compound & space group & functional & remark & mixing enthalpy with respect to Imm2 AlB$_3$N$_3$P and Imm2 InB$_3$N$_3$P [meV atom⁻¹] \\
\hline
AlInB6N6P2 & C2 & rev-vdW-DF2 & doubtful: the cell and its end members may not have kept one structure & -35.67 \\